Computed values

Task: estimate the PBEsol result for NiMn4Ta5 (P4/mmm, tetragonal).
Answer: B_0 251 GPa

Task: estimate the r2SCAN result for Cr3FeAl4 (P4/mmm) (remark: not the ground state).
Answer: average DOS within approximately ±0.2 eV of the Fermi level 0.462 states/eV per atom, spin polarization around the Fermi energy -59.05 % and highest spin magnetic moment among all atomic sites 2.829 Bohr magnetons